Calculated properties

Calculations on monoclinic ordered Hf2.5Zr0.5Co (#8) with DFT (LDA) (remark: doubtful: it includes the strain energy of another functional's geometry) yield an alloy formation enthalpy from the Cmcm parent compounds Zr3Co and Hf3Co of 0.796 meV atom⁻¹.